| compound | case | theory | remark | result |
|---|---|---|---|---|
| p(2×2) asymmetric-dimer reconstruction of clean Si(100) | surface Si atom (bonded to 3 Si, and to C of the adsorbate; 0.2 Å below the adsorbate-free surface's top heavy atom) beside reacted AlEt3 (split into C4H10Al (on Si) and C2H5 (on Si)), at a coverage of 0.85/nm² | r2SCAN+rVV10 | other products may be lower | shortest Si–Si bond length 2.37 Å; longest Si-Si bond distance 2.40 Å; bond length between surface Si and adsorbate C 1.89 Å |
| bare (001) surface of C54-TiSi2 | surface Si atom (bonded to 2 Si and 2 Ti, and to N of the adsorbate; 0.2 Å above the adsorbate-free surface's top heavy atom) beside intact adsorbed N2, at a coverage of 0.64/nm² | r2SCAN+rVV10 | the thin slab distorts; the surface is metastable, as it has a lower form; a bond of the surface opens | shortest Si–Si bond length 2.42 Å; longest Si-Si bond distance 2.46 Å; length of the shortest silicon–titanium bond 2.49 Å; longest Si-Ti bond distance 3.10 Å; bond length between surface Si and adsorbate N 1.77 Å |